Q: What does r2SCAN give for Ti₃MoSi₈ [Amm2, #38]?
A: The ΔH_f is -0.43 eV/atom.